SrGeTeO6 (space group P312) (temperature: 300) was studied in HSE06, where its lattice thermal conductivity along the c axis at room temperature (BTE, HSE06) equals 5.49 W/m-K. Within HSE06, PtGeS (space group Pca2_1) (temperature: 300) is found to have a lattice thermal conductivity along the c axis at room temperature (BTE, HSE06) of 31.20 W/m-K.